Computed values

HSE06 on r2SCAN geometries run on amorphous InGaZnO4 (cooled at 270 K/ps), Ga atom (neighbours O at 1.81, 1.87, 1.89 and 1.90 Å; nearest metal Ga at 2.97 Å; 2.11 Å from the defect) at an O vacancy (charge +2; the missing O was bonded to 2 In and 1 Ga; nearest metals Ga at 2.1 Å, In at 2.4 Å, In at 2.8 Å, Ga at 3.5 Å and In at 3.8 Å) (remark: such values missed their lab check; a learned potential made the glass; includes a lasting rearrangement of the glass) finished: ⁷¹Ga quadrupolar coupling constant C_Q = 37.7 MHz, EFG asymmetry parameter η = 0.39